First-principles data

Pd4NiCuSn2 (Pmmm), Ag substituting for Ni, 1 in 4 / HSE06 hybrid DFT / energy of substitution: 0.52 eV